We ran HSE on LiNi3AlO5 (C2/m) (temperature: 300) and found that its Γ_4ph/Γ_total of heat-carrying modes (300 K, BTE, HSE06) is 11.0 % and its phonon mean free path at which the normalized cumulative κL reaches 0.5 (BTE with HSE06, T = 300 K) is 49.7 nm.
We ran HSE on AgIn3Sb2Te2 (P-4m2) (temperature: 300) and found that its Γ_4ph/Γ_total of heat-carrying modes (300 K, BTE, HSE06) is 22.9 % and its phonon mean free path at which the normalized cumulative κL reaches 0.5 (BTE with HSE06, T = 300 K) is 83.0 nm.
When Ca2MnTiO6 (P2_1/c) (temperature: 300) is calculated with HSE, the Γ_4ph/Γ_total of heat-carrying modes (300 K, BTE, HSE06) is 8.5 % and the phonon mean free path at which the normalized cumulative κL reaches 0.5 (BTE with HSE06, T = 300 K) is 17.5 nm.
We ran HSE on Cu2HgSnSe3S (Cm) (temperature: 300) and found that its Γ_4ph/Γ_total of heat-carrying modes (300 K, BTE, HSE06) is 26.1 % and its phonon mean free path at which the normalized cumulative κL reaches 0.5 (BTE with HSE06, T = 300 K) is 130.6 nm.
When Ni2Mn3O8 (R-3m) (temperature: 300) is calculated with HSE, the Γ_4ph/Γ_total of heat-carrying modes (300 K, BTE, HSE06) is 3.7 % and the phonon mean free path at which the normalized cumulative κL reaches 0.5 (BTE with HSE06, T = 300 K) is 50.9 nm.
We ran HSE on nickel(II) selenate (NiSeO4) (Cmcm) (temperature: 300) and found that its Γ_4ph/Γ_total of heat-carrying modes (300 K, BTE, HSE06) is 5.2 % and its phonon mean free path at which the normalized cumulative κL reaches 0.5 (BTE with HSE06, T = 300 K) is 27.7 nm.